DFT results

compound	symmetry	case	functional	remark	result
VNiP	P-62m	neutral Ni vacancy, 27-atom cell	r²SCAN	-	mean outward displacement of first-shell atoms from the defect site -0.037 Å; maximum displacement of a host atom from its unrelaxed position 0.094 Å
Li4TeO5	P-1	N atom occupying an O lattice site (site 5 of 5), on 1 of 20 sublattice sites	HSE06	-	substitution energy 5.23 eV
TaWSe3Te	Imm2	-	HSE03	-	electronic density of states near the Fermi level (within about 0.4 eV) 0.381 states/eV per atom
Ba2SrMg	P4mm	-	PBEsol	-	Debye temperature ΘD from the average sound velocity 133.7 K
D019 WIr3(10-11) slab	-	12.9 Å thick film	PET-OMat-S (machine-learned potential)	-	surface energy 3.12 J m⁻²
V2GaC MAX phase	-	Ir atom occupying a Ga lattice site, x_Ir = 12.5%	r2SCAN+SOC	-	electronic density of states near the Fermi level (within about 0.4 eV) 0.550 states/eV per atom
Li6Ac2As3P	Cm	-	PET-OMat-S (machine-learned potential)	-	V/N 20.2 Å³/atom
TiTaZnC	R3m	-	r²SCAN	-	ΔHf -0.55 eV/atom
C15 NbCr2	Fd-3m	Na substituting for Nb, 1 in 8	HSE06	-	electronic density of states near the Fermi level (within about 0.4 eV) 0.485 states/eV per atom
IrAlO4	P21/c	-	mBEEF	-	theoretical band gap Eg 0.00 eV
Ni5Si	-	(010) thin film, with a thickness of about 11 Å	PBEsol	-	electronic density of states near the Fermi level (within about 0.2 eV) 1.279 states/eV per atom; spin polarization near EF -36.16 %; largest local magnetic moment (spin contribution) 0.289 Bohr magnetons
CoPt8	I4/mmm	-	r²SCAN	-	lowest zone-center optical phonon frequency (negative if imaginary) 92.63 cm⁻¹
La2ScInO6	P21/c	-	MACE-MPA-0 (machine-learned potential)	-	V/N 14.0 Å³/atom
Ti6C2N(100) slab	P42/mnm	7.4 Å thick film	r²SCAN	-	work function Φ 2.98 eV
V7SiAl4C4	C2/m	dopants on nearby sites	r²SCAN	-	closest separation of the Si atom pair 2.808 Å
L12 Pt3In	-	Y atom occupying an In lattice site, on 1 of 8 sublattice sites	r²SCAN	-	electronic density of states near the Fermi level (within about 0.4 eV) 0.661 states/eV per atom
Hf2Ti2GeSi7	C2	As atom occupying a Ge lattice site, on 1 of 4 sublattice sites	r2SCAN+D3(BJ)	-	electronic density of states near the Fermi level (within about 0.4 eV) 0.295 states/eV per atom
PdCrO4	I41md	V substituting for Cr, 1 in 4	HSE06	-	substitution energy -2.19 eV
TaMn5Al4	P4/mmm	-	MACE-MPA-0 (machine-learned potential)	-	compression modulus 131 GPa
Fe5Ni	-	(010) thin film, roughly 15 Å in thickness, a {110} face of the cubic parent, outermost iron substituted with chromium	PBEsol	doubtful	mean nearest-neighbour (NN) spacing 2.402 Å; thickness between the outermost atoms 13.37 Å; separation between a replacement atom and the closest atom in the rest of the thin film 2.388 Å
MgScGa(110) slab	F-43m	6.8 Å thick film	HSE06	-	electron affinity 3.88 eV
TiV2C2(11-20) slab	R-3m	10.3 Å thick film	r²SCAN	-	electronic density of states near the Fermi level (within about 0.2 eV) 0.560 states/eV per atom
Fe7Ir	P4/mmm	Mn atom occupying an Ir lattice site, on 1 of 4 sublattice sites	r²SCAN	-	electronic density of states near the Fermi level (within about 0.4 eV) 0.662 states/eV per atom; spin polarization near EF -48.96 %; cell spin magnetic moment 81.96 Bohr magnetons; largest local magnetic moment (spin contribution) 3.483 Bohr magnetons
Ti2Mo6CN3	C2	P atom occupying a N lattice site (next to 6 Mo), on 1 of 9 sublattice sites	LDA	-	electronic density of states near the Fermi level (within about 0.4 eV) 0.510 states/eV per atom